Simulation summary

orthorhombic titanium disilicide (TiSi2) (space group Fddd, No. 70), gold substituting for silicon (Au_Si) by RPBE on r2SCAN geometries (remark: not checked against measurements) -> Au impurity formation energy, referenced to bulk Au and bulk Si 1.62 eV
AlCl3 adsorbed on hydroxylated α-Al2O3(1-102), with 4.1 terminal OH and 4.1 bridging OH per nm², coverage 0.82 per nm², intact by RPBE-D3//r2SCAN+rVV10 (remark: not checked against measurements; partly dissociated, with a bond stretched by over 18%; counts from the monomer, though the vapour can be largely dimers; a bond of the surface opens) -> adsorption energy E_ads (negative = exothermic) -2.83 eV
[Co(H2O)6]²⁺ + CH2N5⁻ = [Co(CH2N5)(H2O)5]⁺ + H2O (aqueous), ligand, in any protonation state: 5-aminotetrazolate by r2SCAN-D4/SMD//B3LYP-D4 with 12 explicit outer waters (remark: the same calculation in ωB97M-V/SMD missed its lab check; the method's mean absolute error on like measurements is 1.9 log units) -> binding constant expressed as log10 K at 25 °C 6.2
isolated system of one neutral silicon atom and one neutral rubidium atom, lowest electronic state found, unrestricted calculation by scalar-relativistic PBE0 (remark: unlike r2SCAN's) -> N↑ − N↓ at 0.6 Å separation 1, N↑ − N↓ at 1 Å separation 1
gaseous SeOF4, name: tetrafluorooxoselenium by binary-encounter-Bethe (BEB) theory on Hartree-Fock orbitals with an ωB97M-V threshold (remark: not checked against measurements) -> total electron-impact ionization cross section at 200 eV 6.84 Å², total electron-impact ionization cross section at 500 eV 4.60 Å², total electron-impact ionization cross section at 1000 eV 2.95 Å²
amorphous indium zinc oxide (In:Zn = 5:1 in atomic ratio) with interstitial oxygen, site whose q = 0 optimized structure is a peroxide, cation distances 2.26 and 2.33 Å (both In) for one O, 2.06 Å (Zn), 2.29 Å (In) and 2.36 Å (In) for the other by r²SCAN (remark: a learned potential made the glass; not checked against measurements, and a related check on crystals missed; a single hole may be bound too weakly; one site in one model) -> effective U of the defect -0.23 eV
ZrO2 (space group Pca21), Ca on Zr's site by r²SCAN -> closest calcium–oxygen distance, charge state -1 2.23 Å, Ca off-site displacement, q = -1 0.07 Å
GaN(10-10) with each topmost Ga capped by one NH2 and each topmost N by one H, etch step *NH + HCl(g) → Cl (on 1 Ga) + *NH-H (HCl splitting its H-Cl bond), 0.99 nm² surface cell by r2SCAN+rVV10 -> ΔE_ZPE for forming the product from the separated reactants 0.16 eV
pseudomorphic Ni on Ag(110) by rev-vdW-DF2 (remark: the same calculation in r2SCAN+rVV10 missed its lab check on wetting; two layers have merged into one denser, buckled layer) -> energy change per atom on transferring metal from its unstrained bulk to monolayer 2 0.58 eV, energy change per atom on transferring metal from its unstrained bulk to monolayer 3 -0.06 eV
amorphous In-Ga-Zn-O (In:Ga:Zn = 1:2:1), O atom (bonded to 2 Ga and 2 Zn; 3.11 Å from the defect) at an O vacancy (charge +2; the missing O was bonded to 3 Ga; nearest metals Ga at 2.5 Å, Ga at 2.6 Å, Ga at 2.8 Å, Zn at 3.5 Å and Ga at 3.6 Å) by LAK on r2SCAN geometries (remark: such values missed their lab check; a learned potential made the glass; includes a lasting rearrangement of the glass) -> ¹⁷O quadrupolar coupling constant C_Q 2.63 MHz
the gas-phase dissociation SnCl(NH2)⁻ → SnCl⁻ + NH2 by ωB97M-V//ωB97X-D3(BJ) (remark: not checked against measurements) -> ΔE_diss(0 K) 2.79 eV
H2O on clean InP(110), adsorbed as the whole molecule, 0.68 per square nanometre by r2SCAN+rVV10 -> surface deformation energy 0.11 eV, adsorbate distortion energy 0.01 eV, adsorbate-slab interaction energy, excluding deformation energies -1.11 eV, nonlocal dispersion component of E_ads -0.11 eV, change in vibrational zero-point energy (ZPE) due to adsorption 0.09 eV, ω_max of the adsorbate (harmonic) 3560 cm-1
reaction HCl* + O* → OH* + Cl* on Sc/Si-terminated ScSi(010) (axes c < a < b) by harmonic transition-state theory on rev-vdW-DF2 (remark: this method missed its lab check on barriers; the program warned about an electronic state; only an estimate, as no saddle converged; a reactant or product has no intact minimum) -> log10 of the reverse rate coefficient in s⁻¹ per surface site at 300 °C, for unit coverages of the reacting species -7.7
interstitial hydrogen in amorphous indium gallium zinc oxide (In:Ga:Zn = 1:1:4), model 6 (156 atoms/cell), Fermi level at EC, reservoir ½H2 by HSE06 (remark: a learned potential made the glass; the activation energy is too high, to judge by measurements) -> combined formation (lowest) and long-range migration energy, E_f + Eb, in the +1 charge state 0.26 eV
CH3CH2CH2(ads) → CH3CH2CH(ads) + H(ads) on NiSi(111) with mixed Ni/Si termination by rev-vdW-DF2 (remark: the barrier may be too low, as DFT didn't follow the whole path) -> dTS(C-H), breaking bond 1.88 Å, magnitude of the imaginary vibrational wavenumber at the saddle point, slab kept rigid 591 cm-1, q_ads(TS), net Bader charge -0.94 e, zero-point energy correction to the forward activation energy -0.16 eV
an O vacancy near the interface of SiO2 on Si(001) (model 3), 5.6 Å into the amorphous SiO2 from interface 1, at a site bonded to 2 Si, Fermi level at the VBM of Si, against O2 molecules by HISS (remark: one site in one model; not converged with the cell's size; not checked against measurements) -> defect formation energy E_f for q = +1 7.73 eV